DFT results

1T-VS2 (#164), antimony atom occupying a sulfur lattice site, 1 of 18 replaced; rVV10; substitution energy 1.38 eV
LiBaP (P63/mmc), (11-20) surface, 6.7 Å film; WC; electron affinity 2.78 eV
Ag1 Al8 Ir2 Ni2 Pt3 (#38); r2SCAN; volume 13.7 Å³/atom
Bi2 Ga1 Ti3 Zr3 (#189); PBEsol; energy of formation -0.47 eV/atom